At the GGA-PBEsol level, hexagonal La$_{2}$Ru$_{2}$I (space group P6$_{3}$/mmc, #194) shows a minimum plasma frequency over all directions of 0.99 eV, an intraband plasma frequency maximised over crystal directions of 2.66 eV, a root mean square Fermi velocity of 2.18 10⁵ m/s, a resistivity scaling figure of merit ρ$_{0}$ × λ of 22.4 10⁻¹⁶ Ω m², a minimum ρλ over the transport axes of 16.1 10⁻¹⁶ Ω m² and a ρλ along the worst axis of 104.7 10⁻¹⁶ Ω m².
At the r²SCAN level, ScAlC (space group Cmcm) shows a minimum plasma frequency over all directions of 2.08 eV, an intraband plasma frequency maximised over crystal directions of 3.44 eV, a root mean square Fermi velocity of 5.64 10⁵ m/s, a resistivity scaling figure of merit ρ$_{0}$ × λ of 42.3 10⁻¹⁶ Ω m², a minimum ρλ over the transport axes of 26.9 10⁻¹⁶ Ω m² and a ρλ along the worst axis of 62.6 10⁻¹⁶ Ω m².
According to r²SCAN, rhombohedral LaThP$_{2}$ (space group R$\bar{3}$m, #166) has a minimum plasma frequency over all directions of 4.13 eV, an intraband plasma frequency maximised over crystal directions of 4.54 eV, a root mean square Fermi velocity of 6.97 10⁵ m/s, a resistivity scaling figure of merit ρ$_{0}$ × λ of 19.3 10⁻¹⁶ Ω m², a minimum ρλ over the transport axes of 17.6 10⁻¹⁶ Ω m² and a ρλ along the worst axis of 20.3 10⁻¹⁶ Ω m².
According to GGA-PBE, HfNiAs (space group Pnma) has a minimum plasma frequency over all directions of 2.26 eV, an intraband plasma frequency maximised over crystal directions of 3.17 eV, a root mean square Fermi velocity of 2.95 10⁵ m/s, a resistivity scaling figure of merit ρ$_{0}$ × λ of 21.2 10⁻¹⁶ Ω m², a minimum ρλ over the transport axes of 15.0 10⁻¹⁶ Ω m² and a ρλ along the worst axis of 29.0 10⁻¹⁶ Ω m².
At the r²SCAN level, trigonal HfTaB$_{2}$P (space group P3m1, #156) shows a minimum plasma frequency over all directions of 1.94 eV, an intraband plasma frequency maximised over crystal directions of 2.37 eV, a root mean square Fermi velocity of 4.21 10⁵ m/s, a resistivity scaling figure of merit ρ$_{0}$ × λ of 45.2 10⁻¹⁶ Ω m², a minimum ρλ over the transport axes of 40.2 10⁻¹⁶ Ω m² and a ρλ along the worst axis of 60.2 10⁻¹⁶ Ω m².
At the r²SCAN level, orthorhombic SrSiH (space group Cmcm, #63) shows a minimum plasma frequency over all directions of 2.52 eV, an intraband plasma frequency maximised over crystal directions of 5.02 eV, a root mean square Fermi velocity of 6.56 10⁵ m/s, a resistivity scaling figure of merit ρ$_{0}$ × λ of 25.2 10⁻¹⁶ Ω m², a minimum ρλ over the transport axes of 13.2 10⁻¹⁶ Ω m² and a ρλ along the worst axis of 51.4 10⁻¹⁶ Ω m².
At the GGA-PBEsol level, orthorhombic Nb$_{6}$Cu$_{4}$Ga$_{3}$ (space group P2$_{1}$2$_{1}$2$_{1}$, #19) shows a minimum plasma frequency over all directions of 1.10 eV, an intraband plasma frequency maximised over crystal directions of 1.32 eV, a root mean square Fermi velocity of 1.04 10⁵ m/s, a resistivity scaling figure of merit ρ$_{0}$ × λ of 39.9 10⁻¹⁶ Ω m², a minimum ρλ over the transport axes of 34.7 10⁻¹⁶ Ω m² and a ρλ along the worst axis of 44.0 10⁻¹⁶ Ω m².
At the r2SCAN+rVV10 level, ZrTiAs (space group I4/mmm) shows a minimum plasma frequency over all directions of 1.89 eV, an intraband plasma frequency maximised over crystal directions of 4.11 eV, a root mean square Fermi velocity of 4.36 10⁵ m/s, a resistivity scaling figure of merit ρ$_{0}$ × λ of 18.0 10⁻¹⁶ Ω m², a minimum ρλ over the transport axes of 13.4 10⁻¹⁶ Ω m² and a ρλ along the worst axis of 57.3 10⁻¹⁶ Ω m².
According to r²SCAN, hexagonal Ti$_{6}$Si$_{2}$B (space group P$\bar{6}$2m, #189) has a minimum plasma frequency over all directions of 1.86 eV, an intraband plasma frequency maximised over crystal directions of 4.46 eV, a root mean square Fermi velocity of 3.18 10⁵ m/s, a resistivity scaling figure of merit ρ$_{0}$ × λ of 17.6 10⁻¹⁶ Ω m², a minimum ρλ over the transport axes of 8.0 10⁻¹⁶ Ω m² and a ρλ along the worst axis of 44.1 10⁻¹⁶ Ω m².
According to r²SCAN, tetragonal Ti$_{3}$Tc$_{2}$H$_{2}$ (space group I4/mmm, #139) has a minimum plasma frequency over all directions of 2.49 eV, an intraband plasma frequency maximised over crystal directions of 4.80 eV, a root mean square Fermi velocity of 4.41 10⁵ m/s, a resistivity scaling figure of merit ρ$_{0}$ × λ of 13.4 10⁻¹⁶ Ω m², a minimum ρλ over the transport axes of 10.3 10⁻¹⁶ Ω m² and a ρλ along the worst axis of 32.9 10⁻¹⁶ Ω m².
According to r²SCAN, CrB-type zirconium monosilicide has a minimum plasma frequency over all directions of 3.36 eV, an intraband plasma frequency maximised over crystal directions of 3.95 eV, a root mean square Fermi velocity of 6.12 10⁵ m/s, a resistivity scaling figure of merit ρ$_{0}$ × λ of 23.8 10⁻¹⁶ Ω m², a minimum ρλ over the transport axes of 21.4 10⁻¹⁶ Ω m² and a ρλ along the worst axis of 26.8 10⁻¹⁶ Ω m².
At the GGA-PBE level, tetragonal Ir$_{4}$PtBe$_{7}$ (space group P4/mmm, #123) shows a minimum plasma frequency over all directions of 2.99 eV, an intraband plasma frequency maximised over crystal directions of 7.39 eV, a root mean square Fermi velocity of 7.60 10⁵ m/s, a resistivity scaling figure of merit ρ$_{0}$ × λ of 10.1 10⁻¹⁶ Ω m², a minimum ρλ over the transport axes of 7.3 10⁻¹⁶ Ω m² and a ρλ along the worst axis of 43.0 10⁻¹⁶ Ω m².
At the r²SCAN level, PbTaS2 (space group P63/mmc) shows a minimum plasma frequency over all directions of 2.72 eV, an intraband plasma frequency maximised over crystal directions of 5.12 eV, a root mean square Fermi velocity of 7.50 10⁵ m/s, a resistivity scaling figure of merit ρ$_{0}$ × λ of 22.3 10⁻¹⁶ Ω m², a minimum ρλ over the transport axes of 17.6 10⁻¹⁶ Ω m² and a ρλ along the worst axis of 48.3 10⁻¹⁶ Ω m².
At the r²SCAN level, TiBeSi (space group P4/nmm) shows a minimum plasma frequency over all directions of 3.19 eV, an intraband plasma frequency maximised over crystal directions of 3.39 eV, a root mean square Fermi velocity of 4.37 10⁵ m/s, a resistivity scaling figure of merit ρ$_{0}$ × λ of 21.1 10⁻¹⁶ Ω m², a minimum ρλ over the transport axes of 20.7 10⁻¹⁶ Ω m² and a ρλ along the worst axis of 21.3 10⁻¹⁶ Ω m².
According to r²SCAN, RhIrAl2 (space group P4/mmm) has a minimum plasma frequency over all directions of 4.48 eV, an intraband plasma frequency maximised over crystal directions of 4.57 eV, a root mean square Fermi velocity of 6.29 10⁵ m/s, a resistivity scaling figure of merit ρ$_{0}$ × λ of 19.8 10⁻¹⁶ Ω m², a minimum ρλ over the transport axes of 19.5 10⁻¹⁶ Ω m² and a ρλ along the worst axis of 20.4 10⁻¹⁶ Ω m².
At the GGA-PBEsol level, BaIr (space group P63/mmc) shows a minimum plasma frequency over all directions of 1.90 eV, an intraband plasma frequency maximised over crystal directions of 8.18 eV, a root mean square Fermi velocity of 7.82 10⁵ m/s, a resistivity scaling figure of merit ρ$_{0}$ × λ of 18.4 10⁻¹⁶ Ω m², a minimum ρλ over the transport axes of 7.6 10⁻¹⁶ Ω m² and a ρλ along the worst axis of 64.3 10⁻¹⁶ Ω m².
At the r²SCAN level, hexagonal CdTaS$_{2}$ (space group P6$_{3}$/mmc, #194) shows a minimum plasma frequency over all directions of 2.44 eV, an intraband plasma frequency maximised over crystal directions of 4.58 eV, a root mean square Fermi velocity of 5.22 10⁵ m/s, a resistivity scaling figure of merit ρ$_{0}$ × λ of 16.3 10⁻¹⁶ Ω m², a minimum ρλ over the transport axes of 12.6 10⁻¹⁶ Ω m² and a ρλ along the worst axis of 39.9 10⁻¹⁶ Ω m².
According to GGA-PBEsol, orthorhombic MgAg$_{2}$Sb (space group Cmcm, #63) has a minimum plasma frequency over all directions of 3.46 eV, an intraband plasma frequency maximised over crystal directions of 5.08 eV, a root mean square Fermi velocity of 6.78 10⁵ m/s, a resistivity scaling figure of merit ρ$_{0}$ × λ of 20.8 10⁻¹⁶ Ω m², a minimum ρλ over the transport axes of 14.6 10⁻¹⁶ Ω m² and a ρλ along the worst axis of 26.5 10⁻¹⁶ Ω m².
At the r²SCAN level, cubic Nb$_{6}$SnTe (space group Pm$\bar{3}$, #200) shows a minimum plasma frequency over all directions of 2.27 eV, an intraband plasma frequency maximised over crystal directions of 2.27 eV, a root mean square Fermi velocity of 3.37 10⁵ m/s, a resistivity scaling figure of merit ρ$_{0}$ × λ of 33.7 10⁻¹⁶ Ω m², a minimum ρλ over the transport axes of 33.7 10⁻¹⁶ Ω m² and a ρλ along the worst axis of 33.7 10⁻¹⁶ Ω m².
At the r²SCAN level, rhombohedral Ti$_{2}$B$_{2}$C (space group R$\bar{3}$m, #166) shows a minimum plasma frequency over all directions of 3.72 eV, an intraband plasma frequency maximised over crystal directions of 4.03 eV, a root mean square Fermi velocity of 7.10 10⁵ m/s, a resistivity scaling figure of merit ρ$_{0}$ × λ of 24.7 10⁻¹⁶ Ω m², a minimum ρλ over the transport axes of 23.0 10⁻¹⁶ Ω m² and a ρλ along the worst axis of 25.7 10⁻¹⁶ Ω m².
According to r²SCAN, tetragonal Ir$_{2}$NbGa (space group I4/mmm, #139) has a minimum plasma frequency over all directions of 2.40 eV, an intraband plasma frequency maximised over crystal directions of 4.81 eV, a root mean square Fermi velocity of 5.32 10⁵ m/s, a resistivity scaling figure of merit ρ$_{0}$ × λ of 26.6 10⁻¹⁶ Ω m², a minimum ρλ over the transport axes of 14.8 10⁻¹⁶ Ω m² and a ρλ along the worst axis of 44.2 10⁻¹⁶ Ω m².
According to r²SCAN, orthorhombic YPt$_{2}$ (space group Cmcm, #63) has a minimum plasma frequency over all directions of 3.93 eV, an intraband plasma frequency maximised over crystal directions of 5.72 eV, a root mean square Fermi velocity of 6.90 10⁵ m/s, a resistivity scaling figure of merit ρ$_{0}$ × λ of 14.4 10⁻¹⁶ Ω m², a minimum ρλ over the transport axes of 11.8 10⁻¹⁶ Ω m² and a ρλ along the worst axis of 20.5 10⁻¹⁶ Ω m².
At the r²SCAN level, orthorhombic TiAsTe (space group Immm, #71) shows a minimum plasma frequency over all directions of 1.25 eV, an intraband plasma frequency maximised over crystal directions of 1.98 eV, a root mean square Fermi velocity of 4.33 10⁵ m/s, a resistivity scaling figure of merit ρ$_{0}$ × λ of 86.3 10⁻¹⁶ Ω m², a minimum ρλ over the transport axes of 60.3 10⁻¹⁶ Ω m² and a ρλ along the worst axis of 136.7 10⁻¹⁶ Ω m².
According to r2SCAN+rVV10, tetragonal YAsTe (space group I4/mmm, #139) has a minimum plasma frequency over all directions of 2.56 eV, an intraband plasma frequency maximised over crystal directions of 5.16 eV, a root mean square Fermi velocity of 8.17 10⁵ m/s, a resistivity scaling figure of merit ρ$_{0}$ × λ of 22.2 10⁻¹⁶ Ω m², a minimum ρλ over the transport axes of 18.1 10⁻¹⁶ Ω m² and a ρλ along the worst axis of 40.0 10⁻¹⁶ Ω m².